We ran r²SCAN+rVV10 on a-(SiO2)0.53(MgO)0.47 (remark: a learned potential made the glass) and found that its harmonic cV at 500 K is 1.02 J g⁻¹ K⁻¹ and its harmonic cV at 600 K is 1.08 J g⁻¹ K⁻¹.
We ran r²SCAN+rVV10 on a-As48Se52 (remark: a learned potential made the glass) and found that its harmonic cV at 500 K is 0.318 J g⁻¹ K⁻¹ and its harmonic cV at 600 K is 0.320 J g⁻¹ K⁻¹.
When a-(SiO2)0.621(K2O)0.13(MgO)0.249 is calculated with r²SCAN+rVV10 (remark: a learned potential made the glass), the harmonic cV at 100 K is 0.319 J g⁻¹ K⁻¹, the harmonic cV at 150 K is 0.469 J g⁻¹ K⁻¹, the harmonic cV at 200 K is 0.588 J g⁻¹ K⁻¹, the harmonic cV at 250 K is 0.684 J g⁻¹ K⁻¹, the harmonic cV at 300 K is 0.762 J g⁻¹ K⁻¹ and the harmonic cV at 400 K is 0.875 J g⁻¹ K⁻¹.
We ran r²SCAN+rVV10 on a-(Al2O3)0.471(SiO2)0.529 (remark: a learned potential made the glass) and found that its harmonic cV at 100 K is 0.240 J g⁻¹ K⁻¹, its harmonic cV at 150 K is 0.406 J g⁻¹ K⁻¹, its harmonic cV at 200 K is 0.549 J g⁻¹ K⁻¹, its harmonic cV at 250 K is 0.669 J g⁻¹ K⁻¹, its harmonic cV at 300 K is 0.767 J g⁻¹ K⁻¹ and its harmonic cV at 400 K is 0.907 J g⁻¹ K⁻¹.
When a-Hf0.39Zr0.27La0.26Al0.08O0.877N0.635 is calculated with r²SCAN+rVV10 (remark: a learned potential made the glass), the harmonic cV at 100 K is 0.138 J g⁻¹ K⁻¹, the harmonic cV at 150 K is 0.201 J g⁻¹ K⁻¹, the harmonic cV at 200 K is 0.250 J g⁻¹ K⁻¹, the harmonic cV at 250 K is 0.285 J g⁻¹ K⁻¹, the harmonic cV at 300 K is 0.311 J g⁻¹ K⁻¹ and the harmonic cV at 400 K is 0.344 J g⁻¹ K⁻¹.
When a-(Al2O3)0.55(La2O3)0.29(Nb2O5)0.16 is calculated with r²SCAN+rVV10 (remark: a learned potential made the glass), the harmonic cV at 500 K is 0.597 J g⁻¹ K⁻¹ and the harmonic cV at 600 K is 0.622 J g⁻¹ K⁻¹.
We ran r²SCAN+rVV10 on a-(Al2O3)0.78(P2O5)0.22 (remark: a learned potential made the glass) and found that its harmonic cV at 500 K is 0.991 J g⁻¹ K⁻¹ and its harmonic cV at 600 K is 1.05 J g⁻¹ K⁻¹.
When a-Ge11Se81S8 is calculated with r²SCAN+rVV10 (remark: a learned potential made the glass), the harmonic cV at 500 K is 0.328 J g⁻¹ K⁻¹ and the harmonic cV at 600 K is 0.330 J g⁻¹ K⁻¹.